HSE06 run on BrNTi [R-3m, No. 166] finished: computed band gap = 1.45 eV
HSE06 run on BiO6Sr2Y [Fm-3m, No. 225] finished: computed band gap = 4.06 eV